DFT results

r2SCAN+rVV10 predicts that the reaction Si-O + HCl → Si-Cl + H-O of one molecule with one Si-O bond in SiOₓ glass (x = 1.75, simulated as Si40O70) (one Si–O–Si linkage of 146° picked for low TS energy, reacting bond 1.65 Å, with 3 O and 1 Si on the attacked Si and 2 Si on the leaving O) (remark: the glass is a bond-switching model) has a zero-point correction to the energy of the molecule beside the bond before it reacts (relative to the free gas and the empty glass) of 0.05 eV and a zero-point correction to the reaction energy (from the free gas and the empty glass) of 0.14 eV.
r2SCAN+rVV10 predicts that the reaction W-O + H2 → W-H + H-O of one molecule with one W-O bond in WO3 glass (one representative site, d(W–O) = 1.83 Å, ∠W–O–W = 112°, attacked W bound to 6 O, leaving O to 2 W) (remark: a learned potential made the glass; its cells are open ones, with large voids) has a zero-point correction to the energy of the molecule beside the bond before it reacts (relative to the free gas and the empty glass) of 0.03 eV.
r2SCAN+rVV10 predicts that the reaction Se-Se + HF → Se-F + H-Se of one molecule with one Se-Se bond in amorphous As2Se3 (at one 2.33 Å bond picked as typical, with the attacked Se bonded to 1 Se and 1 As, and the leaving Se to 1 Se and 1 As at an angle of 103° to the bond) (remark: a learned potential made the glass) has a zero-point correction to the energy of the molecule beside the bond before it reacts (relative to the free gas and the empty glass) of 0.04 eV and a zero-point correction to the reaction energy (from the free gas and the empty glass) of -0.03 eV.
r2SCAN+rVV10 predicts that the reaction P-O + HCl → P-Cl + H-O of one molecule with one P-O bond in BPSG with an atomic ratio B:P:Si = 3:2:14 (modeled as Si28B6P4O75) (at one 1.56 Å bond of the attacked PO4 unit, selected for low transition-state energy, the leaving O bridging 1 P and 1 Si at an angle of 134°) (remark: the glass is a bond-switching model) has a zero-point correction to the energy of the molecule beside the bond before it reacts (relative to the free gas and the empty glass) of 0.07 eV and a zero-point correction to the reaction energy (from the free gas and the empty glass) of 0.14 eV.
r2SCAN+rVV10 gives the reaction B-O + HCl → B-Cl + H-O of one molecule with one B-O bond in BSG oxide with a 4:15 B-to-Si atomic ratio (simulation cell Si30B8O72) (at one 1.36 Å bond of the attacked BO3 unit, selected for low transition-state energy, the leaving O bridging 1 B and 1 Si at an angle of 138°) (remark: the glass is a bond-switching model) a zero-point correction to the energy of the molecule beside the bond before it reacts (relative to the free gas and the empty glass) of 0.04 eV.
r2SCAN+rVV10 predicts that the reaction Si-O + HCl → Si-Cl + H-O of one molecule with one Si-O bond in compacted amorphous SiO2 (one representative site, d(Si–O) = 1.62 Å, ∠Si–O–Si = 137°, attacked Si bound to 4 O, leaving O to 2 Si) (remark: the glass is a bond-switching model) has a zero-point correction to the energy of the molecule beside the bond before it reacts (relative to the free gas and the empty glass) of 0.07 eV and a zero-point correction to the reaction energy (from the free gas and the empty glass) of 0.15 eV.
r2SCAN+rVV10 predicts that the reaction Y-O + NH3 → Y-NH2 + H-O of one molecule with one Y-O bond in Y2Si2O7 glass (one representative bond of length 2.3 Å between the attacked Y (bound to 7 O) and the departing O (bound to 4 Y, at 98°, 105° and 125° to the bond)) (remark: a learned potential made the glass; other bonds change too) has a zero-point correction to the energy of the molecule beside the bond before it reacts (relative to the free gas and the empty glass) of 0.15 eV.
r2SCAN+rVV10 gives the reaction Si-H + HBr → Si-Br + H2 of one molecule with one Si-H bond in non-crystalline SiCN hydrogenated to 21 at.% H (cell formula Si46N32C26H28) (one 1.49 Å bond chosen for a low-energy saddle point, first coordination shell 1 H + 3 C around the attacked Si and 1 Si around the leaving H) (remark: the glass is a bond-switching model; this glass's gap and easiest reactions may be those of defects) a zero-point correction to the energy of the molecule beside the bond before it reacts (relative to the free gas and the empty glass) of 0.04 eV, a zero-point correction to the transition-state energy (relative to the free gas and the empty glass) of 0.01 eV and a zero-point correction to the reaction energy (from the free gas and the empty glass, with the by-product removed to the gas) of -0.10 eV.
r2SCAN+rVV10 gives the reaction B-C + HBr → B-Br + H-C of one molecule with one B-C bond in amorphous SiBCN with 8 at.% H (Si28B24N54C8H10 model) (at one representative 1.57 Å B–C bond, attacked B coordinated by 2 N and 1 C, leaving C by 2 B and 2 Si at 108°, 113° and 114° to that bond) (remark: the glass is a bond-switching model; this glass's gap and easiest reactions may be those of defects) a zero-point correction to the energy of the molecule beside the bond before it reacts (relative to the free gas and the empty glass) of 0.08 eV and a zero-point correction to the reaction energy (from the free gas and the empty glass) of 0.18 eV.
r2SCAN+rVV10 gives the reaction Al-N + NH3 → Al-NH2 + H-N of one molecule with one Al-N bond in amorphous Al3O3N (at one 1.92 Å bond picked as typical, with the attacked Al bonded to 2 O and 2 N, and the leaving N to 4 Al at angles of 100°, 101° and 113° to the bond) (remark: a learned potential made the glass; other bonds change too; includes a lasting rearrangement of the glass) a zero-point correction to the energy of the molecule beside the bond before it reacts (relative to the free gas and the empty glass) of 0.21 eV and a zero-point correction to the reaction energy (from the free gas and the empty glass) of 0.15 eV.
r2SCAN+rVV10 predicts that the reaction P-O + HBr → P-Br + H-O of one molecule with one P-O bond in phosphosilicate glass (P/Si molar ratio 0.125, simulated as Si32P4O74) (one typical site, d(P–O) = 1.55 Å, ∠P–O–Si = 152°, attacked P coordination 4 O, leaving O coordination 1 P + 1 Si) (remark: the glass is a bond-switching model) has a zero-point correction to the energy of the molecule beside the bond before it reacts (relative to the free gas and the empty glass) of 0.04 eV and a zero-point correction to the reaction energy (from the free gas and the empty glass) of 0.15 eV.
r2SCAN+rVV10 predicts that the reaction Si-N + HCl → Si-Cl + H-N of one molecule with one Si-N bond in Hf2Si2O5N2 glass (one site chosen for a low TS energy: bond length 1.75 Å, Si under attack bound to 2 O and 2 N, departing N bound to 3 Si at 110° and 120° from the bond) (remark: a learned potential made the glass; other bonds change too) has a zero-point correction to the energy of the molecule beside the bond before it reacts (relative to the free gas and the empty glass) of 0.07 eV.